Calculated properties

| Formula | Symmetry | Case | Theory | EA [eV] |
|---|---|---|---|---|
| ordered Ga0.25Al0.75As (210) surface | P-43m, #215 | terminated by Ga (out of GaAl), with a half layer of As, a half layer of Al and 2 As beneath, from the bulk band edges | DFT (r2SCAN) | 3.6 |